Simulation summary

With PBEsol, we obtain for Cu₂Sc₂S₃Se (space group C2) ([100] axis strained uniaxially by -2%) (remark: doubtful) a longitudinal stress in uniaxial tension (+) or compression (−) of -0.575 GPa.

With PBEsol, we obtain for stannite Cu2CdSiTe4 (space group I-42m) (+0.8% uniaxial strain along [110]) (remark: doubtful) a longitudinal stress in uniaxial tension (+) or compression (−) of 0.463 GPa.

With PBE+D3(BJ), we obtain for BiSbTe3 (space group P2/m) (+3% uniaxial strain along [010]) a longitudinal stress in uniaxial tension (+) or compression (−) of 1.450 GPa.

With PBEsol, we obtain for Cs₃CuO (space group P6₃/mmc) ([1-100] axis strained uniaxially by -1%) (remark: doubtful) a longitudinal stress in uniaxial tension (+) or compression (−) of -0.144 GPa.

With PBEsol, we obtain for NaCuSe (space group P4/nmm) ([110] axis strained uniaxially by -2.4%) (remark: doubtful) a longitudinal stress in uniaxial tension (+) or compression (−) of -1.345 GPa.

Calculations on MgZn5O6 (space group P3m1) (+2% uniaxial strain along [1-100], other dimensions held) with PBEsol (remark: doubtful) yield a longitudinal stress in uniaxial tension (+) or compression (−) of 3.999 GPa.

Calculations on Ni₃Cu₂Al₅ (space group P4/mmm) ([110] axis strained uniaxially by +1.5%) with PBEsol yield a longitudinal stress in uniaxial tension (+) or compression (−) of 2.548 GPa.

With r2SCAN, we obtain for RbAu₄In₂ (space group I4/mcm) ([001] axis strained uniaxially by +1.6%) a longitudinal stress in uniaxial tension (+) or compression (−) of 1.677 GPa.

Calculations on RhCuAl₄ (space group I422) (+3.6% [001] uniaxial strain, lateral dimensions fixed) with PBEsol yield a longitudinal stress in uniaxial tension (+) or compression (−) of 6.003 GPa.

Calculations on tetragonal PbTiO3 (space group P4mm) (+2.4% uniaxial strain along [110]) with PBEsol (remark: doubtful) yield a longitudinal stress in uniaxial tension (+) or compression (−) of 4.468 GPa.

Calculations on ordered CuCl₀.₇₅Br₀.₂₅ (space group P3m1) (+2.4% [1-100] uniaxial strain, lateral dimensions fixed) with PBEsol (remark: doubtful) yield a longitudinal stress in uniaxial tension (+) or compression (−) of 1.692 GPa.

Calculations on PbRe₂O₆ (space group R-3m) (+2.4% [0001] uniaxial strain, lateral dimensions fixed) with PBE yield a longitudinal stress in uniaxial tension (+) or compression (−) of 8.563 GPa.

With PBE, we obtain for Ba3ZrTi2O9 (space group Amm2) (-3% uniaxial strain along [100], other dimensions held) a longitudinal stress in uniaxial tension (+) or compression (−) of -8.647 GPa.

Calculations on In2Ga3N5 (space group C2) (-2% uniaxial strain along [010]) with PBEsol (remark: doubtful) yield a longitudinal stress in uniaxial tension (+) or compression (−) of -2.536 GPa.

Calculations on TiCoNiSi₆ (space group I4mm) ([100] axis strained uniaxially by +3%) with PBE yield a longitudinal stress in uniaxial tension (+) or compression (−) of 4.419 GPa.

Calculations on Sr₂CuO₃ (space group Immm) ([010] axis strained uniaxially by -0.75%) with PBE (remark: doubtful) yield a longitudinal stress in uniaxial tension (+) or compression (−) of -1.020 GPa.